Calculated properties

| compound | case | theory | remark | calculated dopant-induced band-gap change ΔE_g between host-derived band edges [eV] |
|---|---|---|---|---|
| SiGe (space group F-43m) doped with 7.3×10²⁰ cm⁻³ In occupying 3.12% of the Ge sublattice | ordered alloy phase, periodic dopants in the neutral charge state, undoped r2SCAN lattice vectors, spin-orbit effects omitted | HSE06 on r2SCAN geometries | this method missed its lab check | -0.127 |
| 4H polytype of SiC (P6₃mc) with antimony substituted for 2.08% of its silicon atoms (1.0×10²¹ dopants per cm³) | charge-neutral periodic doping, hexagonal site bonded to 4 carbon atoms, cell fixed to the undoped r2SCAN lattice, dopant site symmetry 3m, no spin-orbit interaction | LAK on r2SCAN geometries | the same calculation in HSE06 missed its lab check; another form is close in energy, and other methods may prefer it | -0.047 |
| germanium (space group Fd-3m) with a substitutional phosphorus concentration of 1.4×10²¹ atoms/cm³ (3.12 at.%) | periodic arrangement of neutral dopant atoms, undoped bulk r2SCAN cell dimensions, without spin-orbit coupling, E_CBM evaluated at L | TASK on r2SCAN geometries | the same calculation in HSE06 missed its lab check; the band edge that is followed isn't the host's outermost in this method | -0.047 |
| SnO2 (P42/mnm) with H on 2.08% of the O sites (1.1×10²¹ cm⁻³) | periodic array of neutral dopants, at the undoped r2SCAN lattice, no spin-orbit coupling | r2SCAN | the same calculation in HSE06 missed its lab check | 0.271 |
| GaN (P63mc) with Zn on 2.78% of the Ga sites (1.2×10²¹ cm⁻³) | periodic array of neutral dopants, at the undoped r2SCAN lattice, no spin-orbit coupling | TASK on r2SCAN geometries | the same calculation in HSE06 missed its lab check | -0.090 |
| SnO2 (P42/mnm) with Pb on 6.25% of the Sn sites (1.7×10²¹ cm⁻³) | periodic array of neutral dopants, at the undoped r2SCAN lattice, no spin-orbit coupling | TASK on r2SCAN geometries | the same calculation in HSE06 missed its lab check | -0.256 |
| In2O3 (Ia-3) with Sn on 6.25% of the In sites (1.9×10²¹ cm⁻³) | periodic array of neutral dopants, site beside 6 O, at the undoped r2SCAN lattice, site symmetry -3, no spin-orbit coupling | TASK on r2SCAN geometries | the same calculation in HSE06 missed its lab check; another form is close in energy, and other methods may prefer it | -0.149 |
| Sn-doped Ge (Fd-3m, 3.4×10²⁰ cm⁻³, 0.781 at.% substitutional Sn) | periodic arrangement of neutral dopant atoms, undoped bulk r2SCAN cell dimensions, without spin-orbit coupling, E_CBM evaluated at L | r2SCAN | the same calculation in HSE06 missed its lab check; other states lie between the host-like edges; the band edge that is followed isn't the host's outermost in this method | -0.003 |
| SiGe (space group F-43m) doped with 8.7×10²⁰ cm⁻³ Ga occupying 3.7% of the Si sublattice | ordered alloy phase, periodic dopants in the neutral charge state, undoped r2SCAN lattice vectors, spin-orbit effects omitted | TASK on r2SCAN geometries | the same calculation in HSE06 missed its lab check | -0.086 |
| Si3Ge (P-4m2) doped with carbon to 7.5×10²⁰ cm⁻³ (6.25% of the germanium sites) | ordered alloy phase, periodic dopants in the neutral charge state, undoped r2SCAN lattice vectors, spin-orbit effects omitted | HSE06 on r2SCAN geometries | this method missed its lab check | 0.032 |
| β-Ga2O3 (C2/m) with Hf on 8.33% of the Ga sites (3.2×10²¹ cm⁻³) | periodic array of neutral dopants, site beside 6 O, at the undoped r2SCAN lattice, no spin-orbit coupling | HSE06 on r2SCAN geometries | this method missed its lab check | -0.027 |
| P63mc ZnO containing 2.6×10²¹ cm⁻³ of Be_Zn substitutional defects (6.25% of Zn sites) | periodic charge-neutral doping, pristine r2SCAN lattice constants, SOC not included | TASK on r2SCAN geometries | the same calculation in HSE06 missed its lab check | 0.120 |